Computed values

crystal; symmetry; system; theory; remark; result
reaction MoO2Br2(g) + 5 Si2Cl6(g) + 2 H2(g) → MoSi2(s) + 1/2 SiBr4(g) + 15/2 SiCl4(g) + 2 H2O(g); -; -; CCSD(T) with measured sublimation enthalpies and rev-vdW-DF2's formation energy of the solid; -; reaction enthalpy at 298 K -4.49 eV
4H-SiC; P6_3mc, no. 186; S_C–F_i pair, 4H crystal, hexagonal (h) carbon lattice site, Q = 0, electron spin 1/2, roughly Cs defect geometry; HSE06; probably depends on the cell's size; "total spin population on the C atoms 0.26 electrons; total spin population on the F atoms 0.00 electrons; total spin population on the S atoms 0.02 electrons; total spin population on the Si atoms 0.71 electrons"
Hf2Si2O5N2 (amorphous); -; reaction Si-O + H2 → Si-H + H-O of one molecule with one Si-O bond, one Si–O site (1.61 Å) chosen for a low transition state, Si attacked and bonded to 3 O and 1 N, O leaving and bonded to 1 Si and 1 Hf at 97° to the bond; transition-state theory on r2SCAN+rVV10; "not checked against measurements; a learned potential made the glass; other bonds change too; the search is unsure in glasses with a metal; includes the molecule's move from another atom, where it may react more easily; the attacked bond doesn't fully break; a higher saddle may lie on the way; no tunnelling or back reaction"; "log₁₀ of the elementary-step rate constant in s⁻¹ once the molecule has reached the bond, at 400 °C 7.8; log₁₀ of the elementary-step rate constant in s⁻¹ once the molecule has reached the bond, at 900 °C 10.2"
RhAl (CsCl prototype), Σ3 (112)[1-10] symmetric tilt grain boundary, Co on Al site; -; one solute per 0.87 nm² of GB, occupying the Al site that is most compressed; r²SCAN; not checked against measurements; segregation energy E_seg (zero: solute substituting in bulk RhAl, negative: bound) 0.16 eV
outward diffusion of carbon at the ferromagnetic Co(0001) surface; -; initial state: most stable subsurface site down to 2.15 Å, final state: most stable surface site, 2.1 C atoms nm⁻²; BEEF-vdW + harmonic transition-state theory on rescaled rev-vdW-DF2 geometries and vibrations; the same calculation in rev-vdW-DF2 missed its lab check; "lg(k/s⁻¹) at 200 °C 2.5; lg(k/s⁻¹) at 300 °C 4.3; lg(k/s⁻¹) at 400 °C 5.6"
O interstitial near the amorphous ZrO2/amorphous Al2O3 interface; -; inside the amorphous Al2O3 film, 4.9 Å off interface 1, +2 state bonded to 2 aluminum and 1 oxygen, -2 state bonded to 4 aluminum; HSE06; "one site in one model; this method missed its lab check; includes rebonding"; "vertical trap level ET − EV(a-ZrO2) for charge +1 → 0 3.17 eV; lattice relaxation energy following the vertical +1 → 0 transition 2.12 eV; mass-weighted distortion ΔQ (+1/0) 9.0 amu^½ Å"
β-Ga2O3; C2/m, no. 12; Al_Ga–Be_Ga pair, charge +1, spin 1, on the Ga site with 4 O at a mean 1.84 Å and the Ga site with 6 O at a mean 2.00 Å, about C1 symmetry, nucleus: Ga with 6 O at 1.92 to 2.16 Å, 2.16 Å from the atom with the most spin; r2SCAN on HSE06 geometries; -; "⁶⁹Ga quadrupole coupling constant 24.7 MHz; net unpaired spin inside the atomic Voronoi polyhedron -0.007 electrons"
amorphous In-Zn-O with In:Zn = 1:5; -; "O atom (bonded to 4 Zn; 3.60 Å from the defect) at interstitial H (charge +1; as a hydroxyl; nearest metals Zn at 2.3 Å, Zn at 2.4 Å, Zn at 2.5 Å, Zn at 2.5 Å and Zn at 2.8 Å)"; r²SCAN; "not checked against measurements; a learned potential made the glass; without the cell's charged background, about 0.2 eV higher per unit of positive charge; with the core hole its sign may differ"; "O 1s XPS binding energy shift (initial-state approximation) referenced to the mean of all O sites in the defect-free film 0.60 eV; initial-state ΔBE(O 1s) vs. the same atom without the defect 0.16 eV"
HfSiO4; I4_1/amd, no. 141; B_Si–N_O pair, charge -1, spin 1/2, about Cs symmetry, nucleus: O with 1 Si at 1.62 Å and 2 Hf at 2.11 to 2.25 Å, 2.86 Å from the atom with the most spin, mean of 2 alike; HSE06; the sign means little, as η is near 1; "¹⁷O quadrupolar coupling constant CQ -2.95 MHz; EFG asymmetry parameter η 0.93"
amorphous Ga-Zn oxide (Ga:Zn = 5:1); -; "O atom (bonded to 3 Ga; 3.44 Å from the defect) at interstitial H (charge +1; as a hydroxyl; nearest metals Ga at 2.4 Å, Ga at 2.5 Å, Ga at 2.9 Å, Ga at 3.1 Å and Zn at 3.3 Å)"; LAK on r2SCAN geometries; "such values missed their lab check; a learned potential made the glass"; ¹⁷O quadrupolar coupling constant C_Q 5.66 MHz
free-standing (101)-oriented anatase TiO2 film (I41/amd, 6 cation layers thick); -; bare 2×1 supercell of 39 Å² with 1 Ge substituting for Ti, dopants in cation layer 2 from the surface; LDA on r2SCAN+rVV10 geometries; not checked against measurements; "solution energy (taking up rutile GeO2 and giving off rutile TiO2) 0.342 eV per Ge; vacuum-level offset of the doped film minus that of the undoped film (dopant-side face relative to the opposite face) -0.03 eV"
wurtzite GaN; P63mc; As on N's site next to Fe on Ga's site, charge 0, spin 5/2, about C3v symmetry, nucleus: As with 3 Ga at 2.27 Å and 1 Fe at 2.30 Å, part of the defect, 2.3 Å from the atom with the most spin; r2SCAN on HSE06 geometries; -; "arsenic-75 quadrupolar coupling constant CQ 6.09 MHz; net unpaired spin inside the atomic Voronoi polyhedron 0.189 electrons"
the reaction Si3H8* → SiH3SiH2* + SiH3* on Si-terminated TaSi2(10-12) precovered with 7.9 CH3 per nm²; -; 1.53 nm² cell; r2SCAN+rVV10//rev-vdW-DF2; "not checked against measurements; the surface itself rearranges; the layer rearranges into a lower form than its reference; an adsorbed state may be short-lived; it may split as it lands; the layer rearranges into a higher form than its reference, and a lower one may exist; the layer has a lower arrangement that the search missed"; reaction energy relative to isolated adsorbed species, without coadsorbate interactions -1.18 eV
single interstitial Ni atom in a-La2Si2O7; -; εF = Eg/2, referenced to the VBM; r²SCAN; "not checked against measurements; a learned potential made the glass"; minimum-energy charge state q 1 e
reaction Ru(C6H6)(chd)* + O* → Ru(C6H6)* + cyclo[CH(O)CH2CH2CHCHCH]* on Ru(10-11); -; chd: 1,3-cyclohexadiene; rev-vdW-DF2; "this method puts whole depositions too far uphill; an adsorbate's ring lies on the surface, and has nearly left its metal"; reaction energy relative to isolated adsorbed species, without coadsorbate interactions -2.09 eV
Mg GB diffusion in fcc Al (along the Σ3(112)[1-10] STGB); -; -; RPBE; the same calculation in r2SCAN missed its lab check; ΔE_seg (reference: most stable solute site in bulk Al, negative = segregation favored) -0.20 eV
polar orthorhombic (Pca21) Hf0.5Zr0.5O2 with Sc on 3.12% of the cation sites and H on 1.56% of the anion sites; -; stress-free, one quasi-random Zr16Hf15ScO63H cell; r²SCAN; not checked against measurements; "a-axis length 5.261 Å; lattice parameter b 5.049 Å; c-axis lattice parameter 5.080 Å"
amorphous multicomponent oxide with In, Ga and Zn cations in a mole ratio of 2:3:1; -; "In atom (neighbours O at 2.11, 2.22, 2.27 and 2.42 Å; nearest metal Zn at 3.22 Å; 2.07 Å from the defect) with the most spin in its sphere at an O vacancy holding one H (charge 0; as H on metal; the missing O was bonded to 1 In, 1 Ga and 1 Zn; nearest metals Ga at 1.9 Å, Zn at 2.0 Å, In at 2.1 Å, In at 3.2 Å and In at 3.2 Å)"; r²SCAN; "a learned potential made the glass; it may ionize in a larger cell; this form is never the stable one in HSE06"; "s-orbital spin population in the atom's PAW sphere 0.234 electrons; p-electron spin moment of the atom within its PAW sphere 0.070 electrons; on-site d spin population (PAW sphere) -0.002 electrons"
antipolar orthorhombic (Pbca) ZrO2 with N on 3.12% of the anion sites and compensating vacancies on 1.56% of the O sites; -; clamped to the polar phase's (001) plane at 0% biaxial strain, in its own lowest orientation, Zr32O61N2 cell; r2SCAN+rVV10; -; "effective coordination of Zr atoms 6.7; mean bond length at Zr sites 2.152 Å; effective coordination of O atoms 3.4; mean bond length at O sites 2.151 Å; effective coordination of N atoms 3.8; mean bond length at N sites 2.135 Å"
Ni; Fm-3m, no. 225; freestanding 1.2-nm-thick (111)-oriented thin film, thickness of 6 atomic planes; r2SCAN on rescaled PBEsol geometries; -; g(EF), electronic density of states per atom at the Fermi level 1.02 states/(eV atom)
hydroxylated (001) surface of anatase TiO2, bearing 4.7 terminal OH groups per square nanometre; -; "reaction O-TiCl3* + O → O-TiOCl2* + Cl (ligand's substitution by a radical; following O-H* + TiCl4 → O-TiCl3* + HCl; the grafted Ti is bonded to one O and one OH of the surface), surface supercell of 1.28 nm²"; r2SCAN+rVV10; -; length of the newly formed Ti-O bond in the product 1.66 Å
surface reaction Al(C2H5)2* → Al(C2H5)* + C2H5* on θ-phase CuAl2(101) (Al/Cu termination); -; -; RPBE//rev-vdW-DF2; this method puts whole depositions too far uphill; reaction energy relative to isolated adsorbed species, without coadsorbate interactions -0.20 eV
Ti at the coherent Cu(111)/bilayer h-BN interface; -; area per solute 0.66 nm², supercell with 1:1 surface cells, rotation angle 0°, in-plane strains in BN of 0.7% and 0.7%; r2SCAN+rVV10; "the same calculation in r2SCAN missed its lab check; an idealized interface, with no sites tried inside the BN"; "Rice-Wang change in cleavage work per impurity atom (negative when embrittling), impurity left on the Cu side of the cleaved interface 0.02 eV; Δ(2γ_int), solute on the Cu fracture surface 0.00 J/m^2"
TiSi2O6 (amorphous); -; one He atom, at one cell's bottleneck, in a ring of 2 Ti, 4 Si and 6 O atoms, centred 2 Å from the nearest atom of the undisturbed glass, closest contact He to O 2.32 Å; PBE0-D3(BJ) on r2SCAN+rVV10 geometries; "not checked against measurements; a learned potential made the glass"; gas permeation barrier, taken as the maximum insertion energy along the easiest path through the glass with respect to the free gas 0.25 eV
elementary step SiHOC(CH3)(CHC(CH3)(O))(ads) → SiOC(CH3)(CHC(CH3)(O))(ads) + H(ads) on ScSi(010) with Sc/Si termination, indexed with axes c < a < b; -; -; harmonic transition-state theory on rev-vdW-DF2; "this method missed its lab check on barriers; the barrier may be too low, as DFT didn't follow the whole path"; "decadic logarithm of the forward rate coefficient in s⁻¹ at 200 °C 5.5; decadic logarithm of the forward rate coefficient in s⁻¹ at 300 °C 6.9; decadic logarithm of the forward rate coefficient in s⁻¹ at 400 °C 7.9; log₁₀(k_−1/s⁻¹), reverse step, per site with θ = 1 for each reacting adsorbate, T = 300 °C 6.6"
a-InGaZnO4 with 6.9 surface OH sites per nm²; -; band of the bend of OH bonded to Ga and Mo (one mode per cell) at the reacting site before the step O-MoO2Cl* + H2O → O-MoO2(OH)* + HCl (earlier: MoO2Cl2 binds at O-H and loses Cl as HCl), simulation cell of 1.2 nm²; PBEsol; "not checked against measurements; one small patch, and a learned potential made the glass"; IR intensity per cell with the field normal to the surface 5.5 km/mol
α-cristobalite SiO2(101) with 4.9 single silanols per nm²; -; "band of the C-O stretch of O bonded to C and Hf (mixed with the rock of CH3 bonded to C; the higher in wavenumber of 2 such; one mode per cell) at the reacting site after the step O-HfCl3* + iPrOH → O-HfCl2(OiPr)* + HCl (earlier: HfCl4 binds at O-H and loses Cl as HCl), 1.6 nm² cell"; r2SCAN+rVV10; the product may have lower forms; "d_avg of the bonds involved in the stretching mode 1.421 Å; axial component of the bond's Cartesian interatomic force constant 16.0 eV/Å²; assigned motion's contribution to the vibrational band 52 %"
Si vacancy with added 3 H near the interface of SiO2 on the polar faces of 4H-SiC; -; at a depth of 0.7 Å in 4H-SiC, measured from interface 1 between its Si face (0001) and SiO2; r²SCAN; "one site in one model; the defect moves or rebonds away from this site; includes a wider rearrangement of the stack; not checked against measurements"; "total binding energy with respect to 3 isolated H atoms (positive = stable), with the charge state held at +1 9.61 eV; total binding energy with respect to 3 isolated H atoms (positive = stable), with the charge state held at 0 11.71 eV; binding energy (positive if bound) relative to 3 free H atoms (Fermi level at the VBM of 4H-SiC) 9.24 eV; binding energy (positive if bound) relative to 3 free H atoms (Fermi level at mid-gap of 4H-SiC) 11.21 eV"
Ru(0001)/a-SiO2/Ru(0001) stack with 1.1 extra O atoms per nm²; -; "O atom (bonded to 1 Si at 1.58 Å and 1 La at 2.25 Å with an angle of 110°; bonded to the added La; 3.5 Å into the amorphous SiO2 from the electrode's outer plane) at La on Si's site (2.8 Å into the amorphous SiO2 from the electrode's outer plane) in a stack"; r²SCAN; one small model of the interface; "O Bader charge (ground state) -1.54 e; number of extra electrons on the core-ionised atom in bands within approximately 1 eV of the Fermi level 0.00"
amorphous Ga-Zn-O with Ga:Zn = 2:1; -; "O atom (bonded to 2 Ga and 1 Zn; 3.26 Å from the defect) at an O vacancy with one H 3.0 Å away (charge -1; as H on metal; the missing O was bonded to 2 Ga and 2 Zn; the metals nearest to the vacant site are Ga at 1.1 Å, Ga at 1.7 Å, Zn at 2.5 Å, Ga at 3.2 Å and Zn at 3.4 Å)"; r²SCAN; "not checked against measurements; a learned potential made the glass; metals trap two of the electrons; includes a lasting rearrangement of the glass; without the cell's charged background, about 0.2 eV higher per unit of positive charge; with the core hole its sign may differ"; "O 1s XPS binding energy shift (initial-state approximation) referenced to the mean of all O sites in the defect-free film -0.04 eV; initial-state ΔBE(O 1s) vs. the same atom without the defect -0.12 eV"
(001)-oriented ferroelectric PbTiO3 film (P4mm) sandwiched between short-circuited ruthenium-terminated RuAl(001) electrodes; -; 16 cation planes thick, ending in TiO2 below and PbO above, CsCl-type RuAl strained to fit the film, abrupt single-domain model, polarized away from the top interface, at the interface that the polarization points away from; r2SCAN+rVV10; "not checked against measurements; the electrode is strained by up to 8.0%"; "areal density of contacts between oxygen in the film and ruthenium in the electrode 6.6 per nm²; shortest O(film)–Ru(electrode) distance 1.87 Å; avg. contact length, film O to electrode Ru 1.87 Å; areal density of contacts between lead in the film and ruthenium in the electrode 6.6 per nm²; shortest Pb(film)–Ru(electrode) distance 2.74 Å; avg. contact length, film Pb to electrode Ru 2.74 Å"
Cl-covered diamond(100) at 15.8 Cl atoms/nm², starting from the clean (2×1) symmetric-dimer surface; -; reaction Cl(g) → Cl(surface), cell area 1.01 nm²; HSE06//r2SCAN+rVV10; "r2SCAN+rVV10 missed its lab check on metals; a rebuilt layer, which a real surface needn't reach; r2SCAN+rVV10's magnetism here may be an artefact"; average ΔE of reaction over the coverage range from zero to the present coverage -2.05 eV